r²SCAN+rVV10 run on KDyS2 (R-3m, no. 166) finished: highest phonon frequency = 304 cm-1, highest longitudinal phonon frequency at gamma = 304 cm-1, mean phonon frequency = 173 cm-1, Debye temperature of the mean phonon frequency = 332 K, widest phonon gap = 0 cm-1, zero point energy = 32.2 meV/atom
DFT-r2SCAN run on InP3O9 (Cc, no. 9) finished: highest phonon frequency = 1330 cm-1, highest longitudinal phonon frequency at gamma = 1330 cm-1, mean phonon frequency = 530 cm-1, Debye temperature of the mean phonon frequency = 1018 K, widest phonon gap = 161 cm-1, zero point energy = 98.6 meV/atom
r²SCAN+rVV10 run on Ba3GaS4Cl (Pnma, no. 62) finished: highest phonon frequency = 414 cm-1, highest longitudinal phonon frequency at gamma = 414 cm-1, mean phonon frequency = 158 cm-1, Debye temperature of the mean phonon frequency = 303 K, widest phonon gap = 120 cm-1, zero point energy = 29.4 meV/atom
DFT-r2SCAN run on CrTiVSe4 (Cm) finished: highest phonon frequency = 314 cm-1, highest longitudinal phonon frequency at gamma = 310 cm-1, mean phonon frequency = 178 cm-1, Debye temperature of the mean phonon frequency = 341 K, widest phonon gap = 0 cm-1, zero point energy = 33.1 meV/atom
DFT-r2SCAN run on G-phase Mn6Ni16Si7 finished: highest phonon frequency = 478 cm-1, mean phonon frequency = 230 cm-1, Debye temperature of the mean phonon frequency = 442 K, widest phonon gap = 51 cm-1, zero point energy = 42.8 meV/atom, isochoric specific heat at 298 K = 0.440 J/(g K)
DFT-r2SCAN run on HgPdP2O7 (C2/c, no. 15) finished: highest phonon frequency = 1184 cm-1, mean phonon frequency = 469 cm-1, Debye temperature of the mean phonon frequency = 900 K, widest phonon gap = 133 cm-1, zero point energy = 87.3 meV/atom, isochoric specific heat at 298 K = 0.379 J/(g K)
DFT-r2SCAN run on MnFe3Al4 (P4/mmm, no. 123) finished: highest phonon frequency = 419 cm-1, mean phonon frequency = 249 cm-1, Debye temperature of the mean phonon frequency = 478 K, widest phonon gap = 0 cm-1, zero point energy = 46.3 meV/atom, isochoric specific heat at 298 K = 0.531 J/(g K)
DFT-r2SCAN run on La2MgPdO6 (R-3, no. 148) finished: highest phonon frequency = 697 cm-1, highest longitudinal phonon frequency at gamma = 694 cm-1, mean phonon frequency = 328 cm-1, Debye temperature of the mean phonon frequency = 629 K, widest phonon gap = 68 cm-1, zero point energy = 60.9 meV/atom
r²SCAN+U run on NiCoFeF6 (P42nm) finished: highest phonon frequency = 534 cm-1, highest longitudinal phonon frequency at gamma = 534 cm-1, mean phonon frequency = 274 cm-1, Debye temperature of the mean phonon frequency = 525 K, widest phonon gap = 0 cm-1, zero point energy = 50.9 meV/atom
DFT-r2SCAN run on Zr5NiSb3 (P63/mcm, no. 193) finished: highest phonon frequency = 269 cm-1, mean phonon frequency = 149 cm-1, Debye temperature of the mean phonon frequency = 286 K, widest phonon gap = 0 cm-1, zero point energy = 27.7 meV/atom, isochoric specific heat at 298 K = 0.243 J/(g K)
DFT-r2SCAN run on Ba3YPtRuO9 (C2/m, no. 12) finished: highest phonon frequency = 803 cm-1, mean phonon frequency = 298 cm-1, Debye temperature of the mean phonon frequency = 572 K, widest phonon gap = 38 cm-1, zero point energy = 55.4 meV/atom, isochoric specific heat at 298 K = 0.324 J/(g K)
r²SCAN+rVV10 run on C10H18N2O6Zn2 (P21/c, no. 14) finished: highest phonon frequency = 3322 cm-1, highest longitudinal phonon frequency at gamma = 3320 cm-1, mean phonon frequency = 1164 cm-1, Debye temperature of the mean phonon frequency = 2234 K, widest phonon gap = 1327 cm-1, zero point energy = 216.5 meV/atom